DFT results

1. ferroelectric orthorhombic HfO2, titanium-hydrogen pair (Ti_Hf–H_i), charge 0, spin 1/2, about C1 symmetry, nucleus: Hf with 7 O at 2.04 to 2.23 Å, 3.32 Å from the atom with the most spin: DD-PBE0 on HSE06 geometries (remark: hardly checked against measurements for such a metal; the electron may be partly the host's own; the isotropic part lacks core polarization) isotropic ¹⁷⁷Hf hyperfine coupling a 7.07 MHz, axial ¹⁷⁷Hf hyperfine coupling b (A∥ = a + 2b) -0.16 MHz
2. amorphous In-Ga-Zn oxide (In:Ga:Zn = 2:1:3), O atom (neighbours Zn at 1.91 Å (which has 4 O), In at 2.06 Å (5 O), In at 2.14 Å (4 O); 3.15 Å from the defect) at an O vacancy (charge 0; the missing O was bonded to 1 In and 3 Zn; nearest metals In at 1.4 Å, Zn at 1.9 Å, Zn at 2.0 Å, Zn at 2.2 Å and Zn at 3.2 Å), 1 eV broadening, energy scale calibrated to ZnO's measured peak: LAK with a full core hole on r²SCAN geometries (remark: such values missed their lab check; a learned potential made the glass) onset of the O K-edge absorption (where the cross-section reaches 0.25 Mb) 531.29 eV, centroid of the O K-edge absorption (over 528 to 548 eV) 538.19 eV, peak energy of the O K-edge absorption (1st of 4 peaks) 533.0 eV, peak energy of the O K-edge absorption (2nd of 4 peaks) 536.9 eV, peak energy of the O K-edge absorption (3rd of 4 peaks) 540.5 eV, peak energy of the O K-edge absorption (4th of 4 peaks) 544.3 eV
3. Pt2Si (I4/mmm), substrate-free layer, 2.96 nm thick, parallel to the (101) plane, 27 atomic planes, Pt termination top and bottom, bulk-truncated d_12(Pt–Si) = 0.82 Å, 300 K, I ∥ [1-1-1]: RPBE on rescaled r²SCAN geometries (remark: not checked against measurements) ballistic conductance per width (Fermi level shifted by -0.2 eV) 17.9 G₀/nm, ballistic conductance per width (Fermi level shifted by -0.1 eV) 18.1 G₀/nm, ballistic conductance per width (Fermi level shifted by +0.1 eV) 18.2 G₀/nm, ballistic conductance per width (Fermi level shifted by +0.2 eV) 18.9 G₀/nm
4. homogeneous gas reaction in which B(CH3)3 and GeH4 swap ligands to yield BH(CH3)2 and GeH3CH3: r²SCAN-D4//ωB97X-D3(BJ) (remark: not checked against measurements) activation enthalpy at 298 K (from separated reactants, singlet path) 132.6 kJ/mol
5. Nb/1H-WSe2 free-standing monolayer with two adjacent top-face Se monovacancies (one Nb atom): HSE06+rVV10 on r²SCAN+rVV10 geometries (remark: the same calculation in r2SCAN+rVV10 missed its lab check) binding energy (at its deepest site, against the free atom, positive if bound) 6.11 eV, energy relative to an adatom on the pristine sheet (at its deepest site) -4.34 eV
6. the gas-phase oxidative addition Rh(CH2CHCH2)(CO)2 + CH3CH2I → Rh(CH2CHCH2)(C2H5)I(CO)2: ωB97X-D3(BJ) (remark: the path may end in a higher isomer of the product) zero-point contribution to the reaction enthalpy 8.2 kJ/mol
7. solid Ru(C15H19)2 (C15H19 has SMILES CC(C)c1c[c-](C(C)C)c2ccccc12), P21/c molecular solid, 4 f.u. in each primitive cell, hypothetical packing borrowed from the analogous iron compound: r²SCAN+rVV10//rev-vdW-DF2 (remark: the same calculation in rev-vdW-DF2 missed its lab check on differences between like compounds) static sublimation energy (no vibrations) 154.0 kJ/mol, sublimation enthalpy at 298 K (estimated as the static energy minus 2RT) 149.1 kJ/mol
8. CF2C(O)CC(CF3)O adsorbed on Al/Cu-terminated θ-CuAl2(101): rev-vdW-DF2 net Bader charge on the adsorbate -2.46 e, work function change on adsorption (one adsorbate per 1.88 nm²) 0.46 eV, highest harmonic wavenumber of the adsorbate 1496 cm-1